We ran PET-OMAD-S (machine-learned potential) on Zr6CN5 (C2/m) and found that its Hill-averaged shear modulus G_H is 138.3 GPa, its VRH Young's modulus is 346.8 GPa, its ν_VRH is 0.253, its longitudinal sound velocity v_l (polycrystalline) is 7.577 km s⁻¹, its aggregate shear-wave velocity V_S is 4.355 km s⁻¹ and its elastic-constant Debye temperature T_D is 630.0 K.